Simulation summary

When the reaction Al-O + H2 → Al-H + H-O of one molecule with one Al-O bond in amorphous-phase HfAl2O5 (at one 1.73 Å bond selected for low product energy, attacked Al coordinated by 4 O, leaving O by 3 Al, Al–O–Al angles of 116° and 125° to the breaking bond) is calculated with r2SCAN+rVV10 (remark: this method missed its lab check on reaction energies; a learned potential made the glass; other bonds change too; the search is unsure in glasses with a metal; the attacked bond doesn't fully break), the Gibbs free energy of reaction at 25 °C with each gas at 1 bar is 1.18 eV, the Gibbs free energy of reaction at 400 °C with each gas at 1 bar is 1.67 eV and the Gibbs free energy of reaction at 900 °C with each gas at 1 bar is 2.34 eV. We ran r2SCAN+rVV10 on the reaction Si-H + H2 → Si-H + H2 of one molecule with one Si-H bond in Si-rich a-SiN:H with 13 at.% H (Si52N56H16 model) (1.49 Å bond taken as typical, attacked Si (1 H, 1 N, 2 Si), leaving H (1 Si)) (remark: this method missed its lab check on reaction energies; the glass is a bond-switching model; an exchange, so it measures only a rearrangement of the glass) and found that its Gibbs free energy of reaction at 25 °C with the byproduct released to the gas phase and each gas at 1 bar is 0.00 eV, its Gibbs free energy of reaction at 400 °C with the byproduct released to the gas phase and each gas at 1 bar is 0.00 eV and its Gibbs free energy of reaction at 900 °C with the byproduct released to the gas phase and each gas at 1 bar is 0.00 eV. We ran r2SCAN+rVV10 on the reaction Si-Si + HBr → Si-Br + H-Si of one molecule with one Si-Si bond in hydrogenated amorphous silicon (a-Si:H) containing 10% hydrogen (H12Si108 supercell) (at a 2.35 Å bond chosen as representative, where the Si under attack is bound to 4 Si and the departing Si to 4 Si, the latter's back bonds at 98°, 100° and 102° to the bond) (remark: this method missed its lab check on reaction energies; a learned potential made the glass; some cells of the glass have a lower form; the molecule splits at another bond first) and found that its Gibbs free energy of reaction at 25 °C with each gas at 1 bar is 2.44 eV, its Gibbs free energy of reaction at 400 °C with each gas at 1 bar is 3.03 eV and its Gibbs free energy of reaction at 900 °C with each gas at 1 bar is 3.79 eV. When the reaction La-O + CH3OH → La-OCH3 + H-O of one molecule with one La-O bond in amorphous LaAlO3 (at one 2.45 Å bond picked for a low transition state, with the attacked La bonded to 7 O, and the leaving O to 1 Al and 2 La at angles of 96° and 122° to the bond) is calculated with r2SCAN+rVV10 (remark: this method missed its lab check on reaction energies; a learned potential made the glass; other bonds change too; the search is unsure in glasses with a metal; the molecule falls apart with no barrier; the attacked bond doesn't fully break; includes a lasting rearrangement of the glass), the Gibbs free energy of reaction at 25 °C with each gas at 1 bar is 0.44 eV, the Gibbs free energy of reaction at 400 °C with each gas at 1 bar is 1.19 eV and the Gibbs free energy of reaction at 900 °C with each gas at 1 bar is 2.16 eV. When the reaction Te-O + H2O → Te-OH + H-O of one molecule with one Te-O bond in amorphous-phase TeO2 (for one 2.11 Å Te–O bond chosen for its low-energy transition state, attacked Te coordinated by 4 O, leaving O by 2 Te, Te–O–Te angle 125°) is calculated with r2SCAN+rVV10 (remark: this method missed its lab check on reaction energies; a learned potential made the glass; other bonds change too), the Gibbs free energy of reaction at 25 °C with each gas at 1 bar is 0.51 eV, the Gibbs free energy of reaction at 400 °C with each gas at 1 bar is 1.12 eV and the Gibbs free energy of reaction at 900 °C with each gas at 1 bar is 1.89 eV. When the reaction Si-O + H2S → Si-SH + H-O of one molecule with one Si-O bond in CH2-bridged OSG (SiCOH) with CH2 at 25% of the bridging sites (modeled as Si32C16O48H32) (for one representative 1.62 Å Si–O bond, attacked Si coordinated by 4 O, leaving O by 2 Si, Si–O–Si angle 136°) is calculated with r2SCAN+rVV10 (remark: this method missed its lab check on reaction energies; the glass is a bond-switching model), the Gibbs free energy of reaction at 25 °C with each gas at 1 bar is 2.00 eV, the Gibbs free energy of reaction at 400 °C with each gas at 1 bar is 2.64 eV and the Gibbs free energy of reaction at 900 °C with each gas at 1 bar is 3.44 eV. We ran r2SCAN+rVV10 on the reaction Si-CH3 + HBr → Si-Br + CH4 of one molecule with one Si-CH3 bond in hydrogenated amorphous silicon-carbon alloy (a-SiC:H) with 42 at.% H (model composition Si40C44H60) (at one 1.89 Å bond picked as typical, with the attacked Si bonded to 3 C and 1 Si, and the leaving C to 3 H and 1 Si at angles of 107°, 107° and 119° to the bond) (remark: this method missed its lab check on reaction energies; the glass is a bond-switching model) and found that its Gibbs free energy of reaction at 25 °C with the byproduct released to the gas phase and each gas at 1 bar is -1.13 eV, its Gibbs free energy of reaction at 400 °C with the byproduct released to the gas phase and each gas at 1 bar is -1.11 eV and its Gibbs free energy of reaction at 900 °C with the byproduct released to the gas phase and each gas at 1 bar is -1.05 eV. When the reaction Al-O + HBr → Al-Br + H-O of one molecule with one Al-O bond in amorphous-phase Al3O3N (one representative 1.76 Å bond, attacked Al coordinated by 2 O and 2 N, leaving O by 3 Al at 93° and 137° to that bond) is calculated with r2SCAN+rVV10 (remark: this method missed its lab check on reaction energies; a learned potential made the glass; other bonds change too; the search is unsure in glasses with a metal; the attacked bond doesn't fully break), the Gibbs free energy of reaction at 25 °C with each gas at 1 bar is 3.62 eV, the Gibbs free energy of reaction at 400 °C with each gas at 1 bar is 4.24 eV and the Gibbs free energy of reaction at 900 °C with each gas at 1 bar is 5.05 eV.